compound & symmetry & functional & ΔH$_{f}$ [eV per atom] \\
\hline
trigonal InGaSe$_{2}$ & P3m1 & PBE+D3(BJ) & -0.5 \\